According to r²SCAN, the (101̄0) TaWN surface (space group P31m) (9.0-Å-thick slab) has a γ_surf of 2.65 J/m².

At the HSE level, the (110) Ga₂AsBi surface (space group I4̄2d) (19.1-Å-thick slab) shows a conduction band minimum below the vacuum level of 4.01 eV.

At the GGA-PBEsol level, ScCuPb (space group P6̄2m) shows a density of states N(E) averaged over approximately EF ± 0.4 eV of 0.307 states/eV per atom.

At the HSE level, a (112̄0) slab of RbScS₂ (ca. 10 Å thick, outermost rubidium exchanged for sodium) shows a computed bandgap energy of 2.57 eV.